Calculated properties

DFT-r2SCAN run on Sr-La-Zn compound Sr2LaZn (space group P4mm, No. 99) finished: site-resolved magnetic moment (La) = 0.24 μ_B
DFT-r2SCAN run on cesium silver lanthanum fluoride (Cs3Ag2LaF9) (space group P-3m1, No. 164) finished: site-resolved magnetic moment (Ag) = 0.31 μ_B
r²SCAN+U run on lead cerium chromium oxide (Pb2CeCrO6) (space group P21/c, No. 14) finished: site-resolved magnetic moment (Ce) = 0.03 μ_B, site-resolved magnetic moment (Cr) = 1.72 μ_B
r²SCAN+U run on CdMnTeO6 (space group P-31c, No. 163) finished: site-resolved magnetic moment (Mn) = 2.62 μ_B